P1 Si2 Ti6 (space group P-62m), on the lattice of Ti6Ga2P | MS2 | computed band gap: 0.0 eV
Ag2SiTeO6 (space group R3) | RS-DDH+SOC | computed smallest direct gap: 3.140 eV
Mo5 Nb3 (space group Cmmm) | HSE06 | density of states within about 0.2 eV of the Fermi level: 0.398 states/eV per atom
ordered KNa0.5Li0.5S0.5Se0.5 (space group Pmm2), -1% biaxial strain in the (100) plane | PBEsol | computed smallest direct gap: 2.512 eV
S2 Se3 Te1 Zn6 (space group P1), +0.75% uniaxial strain along [001] | GLLB-SC | computed smallest direct gap: 2.328 eV
C1 Si3 (space group Pmmn) | GFN1-xTB (tight binding) | volume: 16 Å³ per atom
In1 N1 Sc2 Y1 (space group P4/mmm), +1.5% uniaxial strain along [110], other dimensions held | PET-OMAD-S (machine-learned potential) (remark: without LO-TO splitting) | highest zone-center phonon frequency: 475 cm⁻¹
Ru1 Zn2 Zr3 (space group P4/mmm) | HSE06 | volume: 18 Å³ per atom
V2MoRu (space group P4/mmm) | HSE06 | formation energy: -0.4 eV per atom
2H-NbSe2 (space group P63/mmc), +3% shear strain between [1-100] and [0001] | HSE06+D3(BJ) | density of states within about 0.2 eV of the Fermi level: 0.730 states/eV per atom | energy relative to the unstrained cell: 0.688 meV/atom | shear stress: 0.318 GPa
LaNiPdAs2 (space group I-4m2), +1% biaxial strain in the (110) plane | HSE06 (remark: without LO-TO splitting) | highest zone-center phonon frequency: 227 cm⁻¹
Mg1 Pt5 (space group Cmmm), -0.75% uniaxial strain along [100] | PBEsol | volume: 15 Å³ per atom
Cd1 Cu2 S2 Sn1 Te2 (space group Fmm2) | r2SCAN+D3(BJ) | energy of mixing from Cu2CdSnTe4 and Cu2CdSnS4 in the I-42m structure: 45.64 meV/atom
Nb2 P4 Ta1 W1 (space group Pmm2) | PBEsol | resistivity at 300 K: 38 μΩ cm
ordered In0.8Ga0.2P0.8As0.2 (space group I-4m2) | r²SCAN | formation energy: -0.4 eV per atom
Ca1 S1 Se1 Y1 (space group R3m), +2.4% shear strain between [0001] and [1-100] | MACE-MPA-0 (machine-learned potential) | lowest optical phonon at the zone centre (negative if imaginary): 125.8 cm⁻¹